With ωB97M-V//ωB97X-D3(BJ), we obtain for the gas-phase dissociation CHF2CHF → CHF=CHF + F (parent molecule: 1,2,2-trifluoroethyl radical) (remark: not checked against measurements) a bond dissociation energy at 0 K of 2.41 eV.
With rev-vdW-DF2, we obtain for the elementary step Zn(C₂H₅)₂* + * → Zn(C₂H₅)* + C₂H₅* on Ir(111) (remark: it probably has a faster way to split; further bonds break past the saddle) a Zn-C distance in the transition state (breaking bond) of 2.75 Å, a magnitude of the transition state's imaginary frequency (rigid slab) of 49 cm-1, a net Bader charge on the adsorbate in the transition state of 0.23 e and a zero-point correction to the forward barrier of -0.01 eV.
With r²SCAN, we obtain for GaN in the flat-layer P6_3/mmc-type hexagonal structure (planarity imposed), 41.7% of cation sites occupied by Sc (epitaxially strained to the (0001) plane of the wurtzite phase at +1% biaxial strain, single Ga₂₈Sc₂₀N₄₈ SQS) (remark: not checked against measurements) an energy relative to the wurtzite film of 213.7 meV per formula unit.
With ωB97M-V/C-PCM//B3LYP-D4, we obtain for the aqueous reaction H2SO4 + Si(OH)(OSiH3)3 → Si(OH)(OSiH3)2(OS(O)2(OH)) + SiH3(OH) (undissociated molecules at 1 mol/L in pure water, no explicit solvent) (remark: checked against only a few measurements) a Gibbs energy of reaction at 25 °C of 21.4 kJ/mol.
Calculations on a Ga atom (neighbours O at 1.85, 1.86, 1.87 and 1.96 Å; nearest metal Ga at 3.03 Å; 2.27 Å from the defect) at an O vacancy (charge +1; the missing O was bonded to 3 Ga; nearest metals Ga at 1.7 Å, Ga at 2.3 Å, Ga at 3.1 Å, Ga at 3.3 Å and Ga at 3.6 Å) in amorphous Ga₂O₃ with r²SCAN (remark: a learned potential made the glass; this form is never the stable one in HSE06) yield a net s spin on the atom (in its PAW sphere) of -0.001 electrons, a net p spin on the atom (in its PAW sphere) of 0.002 electrons and a net d spin on the atom (in its PAW sphere) of 0.006 electrons.
With HSEsol, we obtain for copper replacing indium (Cu_In) in bixbyite In₂O₃ (most stable configuration of each charge state) (remark: the spin is unsure; not checked against measurements) a transition level above valence band (+1/0) of 0.22 eV, a pressure coefficient of the transition level's height above the valence band (+1/0) of -11 meV/GPa and a pressure coefficient of the transition level's depth below the conduction band (+1/0) of 46 meV/GPa.
Calculations on the etch step (*Si)2(*SiCl)SiCl + HCl(g) → (*Si)(*SiCl)SiCl2 + *SiH (HCl breaking the Si-Si back bond; biaxially strained by -2%) on Si(100)-2×1 with the dangling bond of every dimer atom saturated by one Cl (periodic slab with a lateral area of 1.14 nm²) with r²SCAN+rVV10 yield a change in the cell's outward dipole (at the transition state, from the surface before the step) of -0.05 e Å, a Hirshfeld charge of the reacting Cl atom (at the transition state) of -0.12 e, a Hirshfeld charge of the reacting H atom (at the transition state) of -0.03 e and a change in the cell's outward dipole (with the products adsorbed, from the surface before the step) of 0.00 e Å.
With r²SCAN+rVV10, we obtain for SiH₂I₂ on amorphous SiO₂ with 4.1 Si-CH₃ groups/nm² (molecularly adsorbed at 0.69 per nm²) (remark: one small patch, and a learned potential made the glass) a deformation energy of the surface of 0.01 eV, a deformation energy of the adsorbate of 0.00 eV, an interaction energy of the deformed adsorbate and surface of -0.53 eV, a nonlocal dispersion term of the adsorption energy of -0.35 eV, a zero-point energy change on adsorption of 0.01 eV and a highest harmonic wavenumber of the adsorbate of 2278 cm-1.
With rev-vdW-DF2, we obtain for MoONCl₂* decomposition to MoONCl* + Cl* over Mo/N-terminated β-Mo₂N(001) (remark: this method puts whole depositions too far uphill) a reaction energy (each species adsorbed separately) of 0.00 eV.
Calculations on the CF₃⁺ + CN⁻ channel in the electron-impact ion-pair dissociation of gas-phase CF₃CN (parent molecule: trifluoroacetonitrile) with r²SCAN-D4//ωB97X-D3(BJ) (remark: not checked against measurements) yield a thermochemical threshold energy at 0 K of 9.96 eV.
Calculations on SiH₃-covered Mo(110) (simulation cell of 1.12 nm² in the surface plane) with rev-vdW-DF2 (remark: at best metastable in rev-vdW-DF2) yield a work function (3.6 per nm²) of 4.52 eV, a mean Bader charge per adsorbate (3.6 per nm²) of -0.45 e, a work function (4.5 per nm²) of 4.51 eV, a mean Bader charge per adsorbate (4.5 per nm²) of -0.44 e, a work function (5.3 per nm²) of 4.50 eV and a mean Bader charge per adsorbate (5.3 per nm²) of -0.42 e.
Calculations on polar orthorhombic HfO₂ (S.G. 29, Pca21), 1.56% O site vacancies, uncompensated ((111) film at 0% biaxial strain, Hf32O63 cell, lowest unconstrained path found for polarization reversal in 32 formula units) with HSE06 on r²SCAN+rVV10 geometries (remark: not checked against measurements; a path that begins at a vacancy wasn't tried) yield a switching barrier of 54.9 meV per formula unit.
With optB88-vdW//r²SCAN+rVV10, we obtain for the reaction Ru(tmm)(CO)3 → Ru(tmm)(CO)2* + CO (Ru(tmm)(CO)3 = tricarbonyl(trimethylenemethane)ruthenium) at a full inhibitor layer of 3-hexyne (bound by hexyne + H* → C6H11*; 2.7 per nm²) on a-MoO₃ with 4.1 OH/nm² (Mo native oxide model) (lateral cell area: 1.46 nm²) (remark: not checked against measurements; an unconfirmed saddle; one patch of a glass that a learned potential made) a transition-state energy (relative to the separated reactants) of 1.16 eV, an activation barrier (from the adsorbed state) of 1.87 eV and a shift of the transition-state energy by the inhibitor (inhibited less uninhibited surface, each at its best site) of 0.26 eV.
Calculations on RhCl(CO)₂* → Rh(CO)₂* + Cl* on Rh(111) precovered with 9.9 O/nm² (simulation cell of 1.01 nm² in the surface plane) with r²SCAN+rVV10//rev-vdW-DF2 (remark: the same calculation in rev-vdW-DF2 missed its lab check on clean surfaces' barriers; the layer rearranges into a higher form than its reference, and a lower one may exist; the search may have missed a lower arrangement of the layer; the slab's lower magnetic state isn't used) yield an activation barrier from the adsorbed reactant of 0.66 eV, a reverse activation barrier from the separately adsorbed products of 0.13 eV, an energy of the transition state relative to the gas-phase reactant of -1.70 eV and an energy of the transition state less that on the clean surface, both relative to the gas of 2.18 eV.
With r²SCAN+rVV10, we obtain for rutile TiO₂ with 2 Ga_Ti and 1 V_O per 8-f.u. cell (lowest-energy arrangement considered, (101) film with in-plane lattice parameters fixed to those of RuO₂, SG P1, axes as in ideal rutile) (remark: not checked against measurements; for one orientation of the dopants) a lattice constant a of 4.600 Å, a lattice constant b of 4.467 Å, a lattice constant c of 2.988 Å, a volume per formula unit of 30.67 Å³ and a largest deviation of a cell angle from 90° of 1.7 degrees.
With transition-state theory on ωB97M(2)//PBE0-D3(BJ), we obtain for the gas-phase reaction SiI4 + H2S → SiI3(SH) + HI (remark: not checked against measurements; the barrier from the reactants' complex may be much higher) a log10 of the rate per molecule in s⁻¹ under 100 Pa of the co-reactant (200 °C) of -12.7, a log10 of the rate per molecule in s⁻¹ under 100 Pa of the co-reactant (300 °C) of -9.9 and a log10 of the rate per molecule in s⁻¹ under 100 Pa of the co-reactant (400 °C) of -8.0.